{"formula": "La6AlCrO2", "sg": "Fm-3m", "xc": "LDA", "remark": "doubtful: it includes the strain energy of another functional's geometry", "formation energy referenced to the Pm-3m phases of La3AlO and La3CrO [meV atom⁻¹]": 15.48}